DFT results

## C$_{2}$H$_{12}$F$_{6}$N$_{6}$Ti in C2/m, No. 12, -1.2% isotropic strain within the (001) plane
r²SCAN+D3(BJ) results
energy relative to the unstrained structure: 0.681 meV per atom
average in-plane stress (tensile positive): -0.940 GPa

## TaWRh$_{4}$Ni$_{2}$ in P1, No. 1
HSE06 hybrid DFT results
remark: doubtful: it includes the strain energy of another functional's geometry
ΔE vs. Amm2 order: 5.253 meV per atom